First-principles data

the gas-phase protolysis SiHCl3 + CH3CH2OH → SiCl3OCH2CH3 + H2
functional: ωB97X-D3(BJ)
length of the first reactant's silicon–hydrogen bond undergoing reaction: 1.47 Å
Si–H Mayer bond order in the first reactant (reacting bond): 0.94
Hirshfeld charge of Si in the first reactant: 0.35 e
length of the reacting H–O bond in the second reactant: 0.96 Å
Mayer bond order of the second reactant's reacting hydrogen–oxygen bond: 0.98

second transition state in the aqueous cleavage of the Si-H bond of Si(SiH3)2(OH)-H (a cluster model of silicon) by water (helped by H3PO4), 3 further explicit waters, etchant at 1 mol/L, associative path; at this point: H transfer
functional: B3LYP-D4/C-PCM
silicon–hydrogen separation along the bond to the leaving group: 1.566 Å
magnitude of the imaginary vibrational frequency: 532 cm^-1

transition state of the gas-phase protolysis SiH(N(CH3)2)3 + HCl → SiCl(N(CH3)2)3 + H2, singlet path
functional: ωB97X-D3(BJ)
r(Si–H) for the bond being broken: 1.86 Å
Si–H Mayer BO (bond being broken): 0.29
r(H–Cl) for the bond being broken: 1.85 Å
H–Cl Mayer BO (bond being broken): 0.19
d(Si–Cl) of the forming bond: 2.77 Å
Si–Cl Mayer bond order (forming bond): 0.48

the gas-phase protolysis SiHF2N(CH3)2 + HF → SiF3N(CH3)2 + H2
functional: ωB97X-D3(BJ)
length of the first reactant's silicon–hydrogen bond undergoing reaction: 1.47 Å
Si–H Mayer bond order in the first reactant (reacting bond): 0.96
Hirshfeld charge of Si in the first reactant: 0.52 e
length of the reacting H–F bond in the second reactant: 0.93 Å
Mayer bond order of the second reactant's reacting hydrogen–fluorine bond: 0.97

the first intermediate in the aqueous cleavage of the Si-H bond of SiH(NH2)2-H (a cluster model of hydrogen-rich nitride or polysilazane) by water, 3 further explicit waters, in pure water, associative path; at this point: adduct
functional: B3LYP-D4/C-PCM
silicon–hydrogen separation along the bond to the leaving group: 1.482 Å
new-bond length d(Si–O): 1.871 Å
∠(new bond, bond to LG): 90 °

intermediate in the aqueous oxidation of the Si-H bond of SiH2(CH3)-H (a cluster model of hydrogen-rich SiC or SiCO) by peracetic acid, 3 further explicit waters, etchant at 1 mol/L, multistep oxidation; at this point: adduct
functional: B3LYP-D4/C-PCM
silicon–hydrogen separation along the bond to the leaving group: 1.503 Å
new-bond length d(Si–O): 2.012 Å
∠(new bond, bond to LG): 76 °

gas-phase ligand exchange SiH2I2 + SiH2I2 → SiHI3 + SiH3I
functional: ωB97X-D3(BJ)
Si-H distance (reacting bond in the reactant): 1.48 Å
Si-H Mayer bond order (reacting bond in the reactant): 0.94
Si-I distance (reacting bond in the reactant): 2.41 Å
Si-I Mayer bond order (reacting bond in the reactant): 1.18
Hirshfeld charge on the Si in the reactant: 0.24 e

SiHCl3 + In(CH3)3 → SiCl3CH3 + InH(CH3)2 TS (ligand exchange, gas phase), singlet path
functional: ωB97X-D3(BJ)
r(Si–H) for the bond being broken: 1.52 Å
Si–H Mayer BO (bond being broken): 0.73
r(In–C) for the bond being broken: 2.29 Å
In–C Mayer BO (bond being broken): 0.57
d(Si–C) of the forming bond: 2.37 Å
Si–C Mayer bond order (forming bond): 0.54

first transition state in the aqueous cleavage of the Si-H bond of Si-H on the dimer of a nine-atom cage cut from Si(100) and capped with H (a cluster model of silicon) by HF2⁻ with NH4⁺, 3 further explicit waters, etchant at 1 mol/L, its parts already together, associative path; at this point: Si-F forms and 2 H transfers
functional: B3LYP-D4/C-PCM
remark: the vibrations don't confirm a saddle
silicon–hydrogen separation along the bond to the leaving group: 1.492 Å
incipient Si–F bond length: 1.807 Å
∠(forming bond, bond to LG): 89 °

the intermediate in the aqueous oxidation of the Si-H bond of Si(SiH3)3-H (a cluster model of silicon) by H2O2, 4 further explicit waters, etchant at 1 mol/L, multistep oxidation; at this point: adduct
functional: B3LYP-D4/C-PCM
silicon–hydrogen separation along the bond to the leaving group: 1.496 Å
new-bond length d(Si–O): 2.033 Å
∠(new bond, bond to LG): 85 °

SiHCl3 + Ga(CH3)3 → SiCl3CH3 + GaH(CH3)2 TS (ligand exchange, gas phase), singlet path
functional: ωB97X-D3(BJ)
r(Si–H) for the bond being broken: 1.64 Å
Si–H Mayer BO (bond being broken): 0.50
r(Ga–C) for the bond being broken: 2.36 Å
Ga–C Mayer BO (bond being broken): 0.26
d(Si–C) of the forming bond: 1.99 Å
Si–C Mayer bond order (forming bond): 0.92

transition state in the aqueous oxidation of the Si-H bond of Si(GeH3)(SiH3)2-H (a cluster model of SiGe) by peracetic acid, 3 further explicit waters, etchant at 1 mol/L, one-step oxidation; at this point: Si-O forms, H-O forms, Si-H breaks, O-O breaks and H transfer
functional: B3LYP-D4/C-PCM
silicon–hydrogen separation along the bond to the leaving group: 1.558 Å
magnitude of the imaginary vibrational frequency: 579 cm^-1
incipient Si–O bond length: 1.833 Å
∠(forming bond, bond to LG): 62 °